Calculated properties

We ran WC on Cs2RbBiF6 [Fm-3m] (remark: doubtful: it includes the strain energy of another functional's geometry) and found that its formation energy is -2.77 eV atom⁻¹.